Crystal; Symmetry; System; Theory; Work function [eV]
TiSnSe4; C2/m, monoclinic; 2D form, 3 monolayers; r²SCAN+rVV10; 5.9